First-principles data

At the HSE06 hybrid DFT level, substitutional Cd on the Zn site (site 6 of 6) in ZnO (P3m1) (sublattice concentration 1/18) shows a calculated max. energy gap near EF of 2.303 eV and a calculated E_gap (HOMO-LUMO) of 2.303 eV. When undoped ZnO (P63mc) is measured, the band gap is 3.2 eV (300 K).

According to PBEsol+DMFT, TiCo8 (C2/m) has a largest paramagnetic-state d-shell local moment at long times of 0.652 Bohr magnetons, a maximum equal-time d-shell moment of 1.612 Bohr magnetons and a ratio of the quasiparticle effective mass to the band mass of 2.031.

At the r2SCAN meta-GGA level, the neutral As self-interstitial in Ca3AsP2 (P-62m) (36-atom supercell, referenced to the pure elements) shows a defect formation energy of 1.37 eV.

At the HSE06 hybrid DFT level, the (010) surface of Ca2MgWO6 (P21/c) (11.1 Å film) shows an EA of 2.75 eV.

At the HSE06 hybrid DFT level, Zr3TiPd12 (P-3m1) shows a mean atomic volume of 15.6 A^3/atom.

At the vdW-DF level, IrCoCuAl (F-43m) shows a magnetic moment of 0.27 μB per atom.

According to HISS, the (001) surface of Mg6Pt5Ag (P2/m) (20.5 Å film) has a calculated energy band gap of 0.00 eV.

According to PET-OMAD-S (machine-learned potential), Sc2Ag2Al(110) surface (Cmmm) (film thickness 12.6 Å) has an E_surf of 1.56 J/m2.

According to r2SCAN meta-GGA, substitutional Sn on the Ta site in TaW2Mo3 (P4/mmm) (sublattice concentration 1/4) has a ΔE_sub of 1.27 eV.

At the HSE06 hybrid DFT level, BaCaZn2Sn2(11-20) surface (P-3m1) (film thickness 7.0 Å) (remark: doubtful) shows a calculated lowest direct band-gap energy E_dir of 0.261 eV.

At the r2SCAN meta-GGA level, substitutional Br on the Te site (site 3 of 3) in Zr5Te6 (P-3m1) (sublattice concentration 1/18) shows an a-axis lattice constant of 11.77 Å, a length of lattice vector c of 7.177 Å, an average distance from the dopant site to its 5 nearest neighbors of 2.952 Å and a relative change in mean atomic volume of -0.567 %.

According to r2SCAN meta-GGA, Heusler TiRu2Sn (remark: doubtful: the gap is so narrow that the bands may be crossed or inverted) has a calculated energy band gap of 0.14 eV.

According to SG4, TaPt8(001) surface (I4/mmm) (film thickness 3.9 Å) (remark: doubtful: it includes the strain energy of another functional's geometry) has an E_surf of 2.54 J/m2.

At the HSE06 hybrid DFT level, a neutral missing Sn atom (site 7 of 7) in Sn7Ge4Si (P3m1) (36-atom supercell) shows a density of states within about 0.4 eV of the Fermi energy of 0.211 states/eV per atom.

According to HSE06 hybrid DFT, the (100) surface of TiV5 (Cmmm) (10.8 Å film) has a density of states within about 0.2 eV of the Fermi energy of 1.064 states/eV per atom.

At the mBEEF level, substitutional Ir on the Zr site in zircon (ZrSiO4) (sublattice concentration 1/6) shows a M_tot per cell of 0.999 Bohr magnetons and a highest spin moment of any atom of 0.705 Bohr magnetons.